Computed values

Q: What does MACE-MPA-0 (machine-learned potential) give for Zr₂Cd₃ in P4/nmm?
A: The minimum optical phonon frequency ω_min at the Γ point (imaginary modes negative) is 33.55 1/cm.

Task: estimate the r2SCANh result for ordered Mg₀.₂Cd₀.₈Te in I-4m2 (-2% (001) biaxial strain).
Answer: atomic volume 34.3 Å^3/atom

Q: What does PBEsol give for ordered Ge₀.₂₅Si₀.₇₅ in P2/m?
A: The atomic volume is 20.6 Å^3/atom.

Task: estimate the OFR2 result for Y3SbBi2 in P-3m1.
Answer: density of electronic states g(E) within roughly 0.2 eV on either side of the Fermi level 0.132 states/eV per atom

Task: estimate the r2SCAN+rVV10 result for InSbS in C2/m.
Answer: atomic volume 29.5 Å^3/atom

Q: What does PBEsol give for rock-salt CaSe in Fm-3m (+1% [111] uniaxial strain)?
A: The elastic strain energy is 0.532 meV per atom and the uniaxial stress σ (positive in tension) is 0.704 GPa.

Q: What does HSE06 give for MgY₃S in Pm-3m?
A: The VRH Poisson's ratio is 0.222, the longitudinal sound velocity vl (polycrystalline) is 5.613 km/s, the polycrystalline transverse sound velocity is 3.354 km/s and the Debye temperature ΘD from the average sound velocity is 361.8 K.

Task: estimate the HSE06 result for LaPdSb in F-43m.
Answer: elastic constant C44 32.52 GPa, VRH Poisson's ratio 0.303, longitudinal sound velocity vl (polycrystalline) 4.153 km/s, polycrystalline transverse sound velocity 2.208 km/s and Debye temperature ΘD from the average sound velocity 246.9 K

Task: estimate the PBEsol result for KGaSe2 in C2/c (+2.4% biaxial strain in the (001) plane, other dimensions held).
Answer: minimum optical phonon frequency ω_min at the Γ point (imaginary modes negative) 27.42 1/cm, direction-averaged optical dielectric constant 4.615 and polarization-averaged long-wavelength refractive index 2.148

Q: What does r2SCAN give for ordered Mg₀.₄Hg₀.₂Zn₀.₄Se in R3m (+1% [11-20] uniaxial strain) (remark: without LO-TO splitting)?
A: The maximum zone-center phonon frequency (no LO-TO splitting) is 324 1/cm.

Task: estimate the r2SCAN result for K₂CaSn₂S₄ in C2/m (+3.6% (100) biaxial strain).
Answer: atomic volume 31.7 Å^3/atom

Task: estimate the MS0 result for Ba₂SnF₆ in Immm.
Answer: hole effective mass (harmonic mean over directions) 2.647 m₀

Task: estimate the MACE-MPA-0 (machine-learned potential) result for CsRbK2Au2Sb2 in Pm.
Answer: enthalpy of formation -0.50 eV/atom

Task: estimate the HSE06 result for Ba₂ScVO₆ in Fm-3m (remark: doubtful).
Answer: hole effective mass (harmonic mean over directions) 1.456 m₀

Task: estimate the LDA result for ordered Hf₀.₅Zr₁.₅Ni in P4mm.
Answer: density of electronic states g(E) within roughly 0.2 eV on either side of the Fermi level 0.911 states/eV per atom

Q: What does HSE06 give for Al₆P₂AsSb₃ in P3m1?
A: The calculated energy gap is 0.91 eV.

Task: estimate the PBEsol result for ordered LiIn₀.₅Ga₀.₅Se₂ in I-4.
Answer: static dielectric constant ε0 8.9

Q: What does vdW-DF give for Zn₂SiO₄ in I-42m?
A: The elastic constant C13 is 81.48 GPa, the elastic constant C33 is 101.8 GPa, the elastic constant C44 is 50.65 GPa, the VRH Poisson's ratio is 0.338, the longitudinal sound velocity vl (polycrystalline) is 5.911 km/s and the polycrystalline transverse sound velocity is 2.927 km/s.

Q: What does SevenNet-0 (machine-learned potential) give for Ag2MgSiO4 in I-42m?
A: The G_VRH is 28.17 GPa, the E_Hill is 77.62 GPa, the elastic constant C11 is 126.2 GPa, the elastic constant C12 is 94.76 GPa, the elastic constant C13 is 87.10 GPa and the elastic constant C33 is 166.6 GPa.

Task: estimate the r2SCAN+rVV10 result for Mg₃MnFe₂Pt₆ in Cmmm (remark: not the ground state).
Answer: magnetic moment 1.02 μB per atom

Q: What does r2SCAN+SOC give for Rh₃Zn₅ in Cmmm?
A: The density of electronic states g(E) within roughly 0.2 eV on either side of the Fermi level is 0.280 states/eV per atom.

Task: estimate the SG4 result for MgPt6Ag in Fm-3m.
Answer: bulk modulus 230 GPa

Task: estimate the SevenNet-0 (machine-learned potential) result for B₄N₂AsP in Pm (remark: doubtful: it relaxed to a cell whose proportions differ from the given one's by over 8%).
Answer: minimum optical phonon frequency ω_min at the Γ point (imaginary modes negative) 195.4 1/cm

Q: What does PBE0 give for SnPtS₄ in P-3m1 (2 GPa)?
A: The calculated energy gap is 2.00 eV.

Q: What does optPBE-vdW give for CsMg₄PAs₂ in P4/mmm (remark: doubtful)?
A: The effective mass of electrons is 0.37 m₀.

Task: estimate the r2SCAN result for WMo₂ in P4/nmm (keeping the TaMo₂ lattice).
Answer: ⟨dNN⟩ 2.767 Å and ⟨dNN⟩ (W site, 14-fold coordination) 2.955 Å

Task: estimate the r2SCAN result for CeSnO₄ in P4/nmm (m/n superlattice, m = 2, n = 2).
Answer: effective mass of electrons 0.34 m₀

Task: estimate the TASK result for CuAu-type CuInS₂.
Answer: hole effective mass (harmonic mean over directions) 0.410 m₀
Measurements on CuInS2 (roquesite, I-42d) find a hole mass of 1.3 m_e (Hall effect).

Task: estimate the r2SCAN result for YScO3 in P63/mmc.
Answer: atomic volume 13.5 Å^3/atom

Task: estimate the DD-r2SCANH result for LaBi2O4Br in P4/mmm (+1.6% uniaxial strain along [100], other dimensions held).
Answer: calculated Eg (direct) 3.330 eV

Task: estimate the LDA result for Ta₂WCN₂ in Amm2 (remark: doubtful: it includes the strain energy of another functional's geometry).
Answer: enthalpy of formation -1.09 eV/atom

Task: estimate the BEEF-vdW result for ordered Sn₀.₄Si₀.₂Ge₀.₄ in R3m.
Answer: density of electronic states g(E) within roughly 0.4 eV on either side of the Fermi level 0.081 states/eV per atom and E_mix (ref. Sn₂Si₃ and Sn₂Ge₃, both R3m) 9.151 meV per atom